Calculated properties

formula  system  functional  remark  log10 of the rate of crossing the barrier in s⁻¹ (from the gas at 1 Torr, per free site, 200 °C)  log10 of the rate of crossing the barrier in s⁻¹ (from the gas at 1 Torr, per free site, 300 °C)  log10 of the rate of crossing the barrier in s⁻¹ (from the gas at 1 Torr, per free site, 400 °C)  log10 of the rate constant of crossing the barrier in s⁻¹ (from the adsorbed state, 100 °C)  log10 of the rate constant of crossing the barrier in s⁻¹ (from the adsorbed state, 200 °C)  log10 of the rate constant of crossing the barrier in s⁻¹ (from the adsorbed state, 300 °C)
hydroxylated α-cristobalite SiO2(101) (single silanols, 4.9 OH/nm²)  reaction O-GaEt2* + NH2 → O-GaEt(CH2CH2)* + NH3 (hydrogen abstraction by a radical; following O-H* + GaEt3 → O-GaEt2* + C2H6; the grafted Ga is bonded to one O and one OH of the surface), periodic cell with a 1.63 nm² cross section  transition-state theory on HSE06-D3(BJ)//r²SCAN+rVV10  not checked against measurements; depends by tenths of an eV on whether the radical is hydrogen-bonded; depends on whether the radical takes a hydrogen bond  5.1  4.5  4.1  9.4  9.8  10.1